PBE predicts that beta-Ge3N4 (P63/m, #176) (uniaxial strain ∥ [0001]: +3%) has an effective mass of electrons of 0.20 m₀.